Calculated properties

Boltzmann equation in r2SCAN, with Mg's mass set to 65.4 predicts that MgZn4S5 in I-4 (temperature: 300, grain: 20, mass of: Mg, mass: 65.4) has an average lattice thermal conductivity at room temperature (BTE, r2SCAN) with the atomic mass of one element changed of 27.77 W/m-K, a phonon thermal conductivity κ_ph in the highest-κ direction at room temperature, from the Boltzmann equation with r2SCAN and a modified mass for one element of 28.35 W/m-K, a smallest principal component of the lattice thermal conductivity tensor at room temperature from the Boltzmann transport equation with r²SCAN and a modified mass for one element of 26.62 W/m-K, a r2SCAN-BTE phonon thermal conductivity anisotropy factor (highest/lowest direction) at room temperature after changing the atomic mass of one element of 1.07, a mean phonon thermal conductivity of the isotopically pure crystal at room temperature from the Boltzmann transport equation in r2SCAN, with the mass of one element altered of 30.09 W/m-K and a mean phonon Γ/ω at room temperature (r2SCAN BTE, atomic mass of one species altered) of 1.74 %.

Boltzmann equation in r2SCAN, with Sc's mass set to 88.9 predicts that triclinic Al₄Sc₄O₁₁ in P1 (temperature: 300, grain: 20, mass of: Sc, mass: 88.9) has an average lattice thermal conductivity at room temperature (BTE, r2SCAN) with the atomic mass of one element changed of 8.31 W/m-K, a phonon thermal conductivity κ_ph in the highest-κ direction at room temperature, from the Boltzmann equation with r2SCAN and a modified mass for one element of 9.13 W/m-K, a smallest principal component of the lattice thermal conductivity tensor at room temperature from the Boltzmann transport equation with r²SCAN and a modified mass for one element of 7.78 W/m-K, a r2SCAN-BTE phonon thermal conductivity anisotropy factor (highest/lowest direction) at room temperature after changing the atomic mass of one element of 1.17, a mean phonon thermal conductivity of the isotopically pure crystal at room temperature from the Boltzmann transport equation in r2SCAN, with the mass of one element altered of 8.31 W/m-K and a mean phonon Γ/ω at room temperature (r2SCAN BTE, atomic mass of one species altered) of 1.58 %.

Boltzmann equation in r2SCAN+rVV10, with Hg's mass set to 65.4 gives HgBeTe2 in I-42d (temperature: 300, mass of: Hg, mass: 65.4) an average lattice thermal conductivity at room temperature (BTE, r2SCAN) with the atomic mass of one element changed of 3.45 W/m-K, a phonon thermal conductivity κ_ph in the highest-κ direction at room temperature, from the Boltzmann equation with r2SCAN and a modified mass for one element of 3.68 W/m-K, a smallest principal component of the lattice thermal conductivity tensor at room temperature from the Boltzmann transport equation with r²SCAN and a modified mass for one element of 3.00 W/m-K, a r2SCAN-BTE phonon thermal conductivity anisotropy factor (highest/lowest direction) at room temperature after changing the atomic mass of one element of 1.23, a mean phonon thermal conductivity of the isotopically pure crystal at room temperature from the Boltzmann transport equation in r2SCAN, with the mass of one element altered of 3.49 W/m-K and a mean phonon Γ/ω at room temperature (r2SCAN BTE, atomic mass of one species altered) of 1.71 %.

Boltzmann equation in r2SCAN, with Ca's mass set to 87.6 gives tetragonal calcium tungstate (temperature: 300, mass of: Ca, mass: 87.6) an average lattice thermal conductivity at room temperature (BTE, r2SCAN) with the atomic mass of one element changed of 2.81 W/m-K, a phonon thermal conductivity κ_ph in the highest-κ direction at room temperature, from the Boltzmann equation with r2SCAN and a modified mass for one element of 2.85 W/m-K, a smallest principal component of the lattice thermal conductivity tensor at room temperature from the Boltzmann transport equation with r²SCAN and a modified mass for one element of 2.72 W/m-K, a r2SCAN-BTE phonon thermal conductivity anisotropy factor (highest/lowest direction) at room temperature after changing the atomic mass of one element of 1.05, a mean phonon thermal conductivity of the isotopically pure crystal at room temperature from the Boltzmann transport equation in r2SCAN, with the mass of one element altered of 2.82 W/m-K and a mean phonon Γ/ω at room temperature (r2SCAN BTE, atomic mass of one species altered) of 2.68 %.

Boltzmann equation in r2SCAN, with S's mass set to 127.6 predicts that tetragonal ordered ZnTe₀.₅S₀.₅ in I4̄2d (temperature: 300, mass of: S, mass: 127.6) has an average lattice thermal conductivity at room temperature (BTE, r2SCAN) with the atomic mass of one element changed of 14.17 W/m-K, a phonon thermal conductivity κ_ph in the highest-κ direction at room temperature, from the Boltzmann equation with r2SCAN and a modified mass for one element of 14.24 W/m-K, a smallest principal component of the lattice thermal conductivity tensor at room temperature from the Boltzmann transport equation with r²SCAN and a modified mass for one element of 14.03 W/m-K, a r2SCAN-BTE phonon thermal conductivity anisotropy factor (highest/lowest direction) at room temperature after changing the atomic mass of one element of 1.01, a mean phonon thermal conductivity of the isotopically pure crystal at room temperature from the Boltzmann transport equation in r2SCAN, with the mass of one element altered of 14.64 W/m-K and a mean phonon Γ/ω at room temperature (r2SCAN BTE, atomic mass of one species altered) of 0.79 %.

Boltzmann equation in r2SCAN, with Ca's mass set to 137.3 gives tetragonal Ca₄OF₆ in P4₂/nmc (temperature: 300, mass of: Ca, mass: 137.3) an average lattice thermal conductivity at room temperature (BTE, r2SCAN) with the atomic mass of one element changed of 4.45 W/m-K, a phonon thermal conductivity κ_ph in the highest-κ direction at room temperature, from the Boltzmann equation with r2SCAN and a modified mass for one element of 4.51 W/m-K, a smallest principal component of the lattice thermal conductivity tensor at room temperature from the Boltzmann transport equation with r²SCAN and a modified mass for one element of 4.35 W/m-K, a r2SCAN-BTE phonon thermal conductivity anisotropy factor (highest/lowest direction) at room temperature after changing the atomic mass of one element of 1.04, a mean phonon thermal conductivity of the isotopically pure crystal at room temperature from the Boltzmann transport equation in r2SCAN, with the mass of one element altered of 4.49 W/m-K and a mean phonon Γ/ω at room temperature (r2SCAN BTE, atomic mass of one species altered) of 3.35 %.

Boltzmann equation in r2SCAN+rVV10, with Si's mass set to 72.6 predicts that tetragonal GaSi₂Sb in I4̄2d (temperature: 300, mass of: Si, mass: 72.6) has an average lattice thermal conductivity at room temperature (BTE, r2SCAN) with the atomic mass of one element changed of 29.28 W/m-K, a phonon thermal conductivity κ_ph in the highest-κ direction at room temperature, from the Boltzmann equation with r2SCAN and a modified mass for one element of 29.89 W/m-K, a smallest principal component of the lattice thermal conductivity tensor at room temperature from the Boltzmann transport equation with r²SCAN and a modified mass for one element of 28.07 W/m-K, a r2SCAN-BTE phonon thermal conductivity anisotropy factor (highest/lowest direction) at room temperature after changing the atomic mass of one element of 1.06, a mean phonon thermal conductivity of the isotopically pure crystal at room temperature from the Boltzmann transport equation in r2SCAN, with the mass of one element altered of 29.97 W/m-K and a mean phonon Γ/ω at room temperature (r2SCAN BTE, atomic mass of one species altered) of 0.46 %.

Boltzmann equation in r2SCAN, with Ge's mass set to 28.1 predicts that orthorhombic magnesium germanium nitride in Pna2₁ (temperature: 300, grain: 20, mass of: Ge, mass: 28.1) has an average lattice thermal conductivity at room temperature (BTE, r2SCAN) with the atomic mass of one element changed of 77.23 W/m-K, a phonon thermal conductivity κ_ph in the highest-κ direction at room temperature, from the Boltzmann equation with r2SCAN and a modified mass for one element of 78.52 W/m-K, a smallest principal component of the lattice thermal conductivity tensor at room temperature from the Boltzmann transport equation with r²SCAN and a modified mass for one element of 76.49 W/m-K, a r2SCAN-BTE phonon thermal conductivity anisotropy factor (highest/lowest direction) at room temperature after changing the atomic mass of one element of 1.03, a mean phonon thermal conductivity of the isotopically pure crystal at room temperature from the Boltzmann transport equation in r2SCAN, with the mass of one element altered of 83.30 W/m-K and a mean phonon Γ/ω at room temperature (r2SCAN BTE, atomic mass of one species altered) of 0.35 %.

Boltzmann equation in r2SCAN+rVV10, with Se's mass set to 127.6 predicts that B4 magnesium selenide (temperature: 300, mass of: Se, mass: 127.6) has an average lattice thermal conductivity at room temperature (BTE, r2SCAN) with the atomic mass of one element changed of 20.75 W/m-K, a phonon thermal conductivity κ_ph in the highest-κ direction at room temperature, from the Boltzmann equation with r2SCAN and a modified mass for one element of 24.21 W/m-K, a smallest principal component of the lattice thermal conductivity tensor at room temperature from the Boltzmann transport equation with r²SCAN and a modified mass for one element of 19.02 W/m-K, a r2SCAN-BTE phonon thermal conductivity anisotropy factor (highest/lowest direction) at room temperature after changing the atomic mass of one element of 1.27, a mean phonon thermal conductivity of the isotopically pure crystal at room temperature from the Boltzmann transport equation in r2SCAN, with the mass of one element altered of 22.93 W/m-K and a mean phonon Γ/ω at room temperature (r2SCAN BTE, atomic mass of one species altered) of 0.80 %.

Boltzmann equation in r2SCAN+rVV10, with N's mass set to 70 predicts that orthorhombic In₂MgGeN₄ in Pmn2₁ (temperature: 300, mass of: N, mass: 70.0) has an average lattice thermal conductivity at room temperature (BTE, r2SCAN) with the atomic mass of one element changed of 29.61 W/m-K, a phonon thermal conductivity κ_ph in the highest-κ direction at room temperature, from the Boltzmann equation with r2SCAN and a modified mass for one element of 31.00 W/m-K, a smallest principal component of the lattice thermal conductivity tensor at room temperature from the Boltzmann transport equation with r²SCAN and a modified mass for one element of 27.10 W/m-K, a r2SCAN-BTE phonon thermal conductivity anisotropy factor (highest/lowest direction) at room temperature after changing the atomic mass of one element of 1.14, a mean phonon thermal conductivity of the isotopically pure crystal at room temperature from the Boltzmann transport equation in r2SCAN, with the mass of one element altered of 29.94 W/m-K and a mean phonon Γ/ω at room temperature (r2SCAN BTE, atomic mass of one species altered) of 0.38 %.

Boltzmann equation in r2SCAN, with Na's mass set to 87.6 gives orthorhombic perovskite sodium antimonate (temperature: 300, mass of: Na, mass: 87.6) an average lattice thermal conductivity at room temperature (BTE, r2SCAN) with the atomic mass of one element changed of 6.93 W/m-K, a phonon thermal conductivity κ_ph in the highest-κ direction at room temperature, from the Boltzmann equation with r2SCAN and a modified mass for one element of 7.43 W/m-K, a smallest principal component of the lattice thermal conductivity tensor at room temperature from the Boltzmann transport equation with r²SCAN and a modified mass for one element of 6.55 W/m-K, a r2SCAN-BTE phonon thermal conductivity anisotropy factor (highest/lowest direction) at room temperature after changing the atomic mass of one element of 1.13, a mean phonon thermal conductivity of the isotopically pure crystal at room temperature from the Boltzmann transport equation in r2SCAN, with the mass of one element altered of 6.95 W/m-K and a mean phonon Γ/ω at room temperature (r2SCAN BTE, atomic mass of one species altered) of 2.09 %.

Boltzmann equation in r2SCAN, with Se's mass set to 32.1 predicts that orthorhombic ZnMg₂SeS₂ in Cmc2₁ (temperature: 300, mass of: Se, mass: 32.1) has an average lattice thermal conductivity at room temperature (BTE, r2SCAN) with the atomic mass of one element changed of 12.50 W/m-K, a phonon thermal conductivity κ_ph in the highest-κ direction at room temperature, from the Boltzmann equation with r2SCAN and a modified mass for one element of 13.93 W/m-K, a smallest principal component of the lattice thermal conductivity tensor at room temperature from the Boltzmann transport equation with r²SCAN and a modified mass for one element of 11.44 W/m-K, a r2SCAN-BTE phonon thermal conductivity anisotropy factor (highest/lowest direction) at room temperature after changing the atomic mass of one element of 1.22, a mean phonon thermal conductivity of the isotopically pure crystal at room temperature from the Boltzmann transport equation in r2SCAN, with the mass of one element altered of 13.02 W/m-K and a mean phonon Γ/ω at room temperature (r2SCAN BTE, atomic mass of one species altered) of 0.93 %.